Simulation summary

Crystal & Space group & System & Theory & Result \\
\hline
Ta2MoFe & Fm-3m & - & HSE06 & electronic density of states near the Fermi level (within about 0.2 eV) 0.205 states/eV per atom; mean Fermi velocity ⟨vF⟩ 4.242 10⁵ m/s \\
Mn6Te5S & R3 & +0.8% uniaxial strain along [11-20] & LDA & magnetization M 0.00 μB/atom \\
Fe3MnNi12 & P4/mmm, no. 123 & +1% axial strain in the [110] direction & TM & magnetization M 1.25 μB/atom \\
C2SeSnTa4 & P-6m2, no. 187 & +3% axial strain in the [1-100] direction & LDA & electronic density of states near the Fermi level (within about 0.2 eV) 0.358 states/eV per atom \\
As4In5P & Imm2, no. 44 & +0.75% biaxial strain parallel to (100) & PET-OMat-S (machine-learned potential) & atomic volume 29.3 Å^3/atom \\
Ga2In2N5Y & Immm, no. 71 & - & r²SCAN & computed Eg 1.07 eV \\
CuSn2Sb3 & Cc & - & PBEsol & formation enthalpy 0.06 eV/atom \\
Ge4SeTe3 & Cm, no. 8 & -1.2% biaxial strain parallel to (001) & SG4 & atomic volume 24.2 Å^3/atom \\
Si2Ti2Zr & P4/mbm, no. 127 & -3% axial strain in the [001] direction & PBEsol+DMFT & highest long-lived on-site d-electron moment in the paramagnetic (PM) phase 0.113 Bohr magnetons; max. d-shell μ_inst 1.636 Bohr magnetons; mass enhancement m*/m 1.104 \\
GeS4Sn & P-42c, no. 112 & - & MACE-MPA-0 (machine-learned potential) & G_Hill 11.27 GPa; E_VRH 29.01 GPa; elastic constant C11 38.98 GPa; elastic constant C12 6.82 GPa; elastic constant C13 20.37 GPa; elastic constant C33 33.68 GPa \\
Ag3Al2Ta & P63/mmc, no. 194 & lattice parameters set to TaCu3Al2 values & SOGGA11 & electronic density of states near the Fermi level (within about 0.4 eV) 0.403 states/eV per atom \\
AsGa2Sb & Cm, no. 8 & - & PBEsol & atomic volume 25.6 Å^3/atom \\
PtCo4Ni & P3m1 & - & PBEsol & electronic density of states near the Fermi level (within about 0.2 eV) 0.953 states/eV per atom; spin polarization ratio near the Fermi energy -65.88 %; largest local magnetic moment (spin contribution) 1.785 Bohr magnetons; orbital contribution to the magnetic moment of the most magnetic element 0.079 Bohr magnetons \\
AgBr2FeI2 & C2, no. 5 & - & PBEsol & formation enthalpy -0.45 eV/atom \\
BaFe4LaO7 & I-4, no. 82 & - & r²SCAN & formation enthalpy -2.13 eV/atom \\
rock-salt TiC & Fm-3m & - & optB88-vdW & electronic density of states near the Fermi level (within about 0.2 eV) 0.148 states/eV per atom \\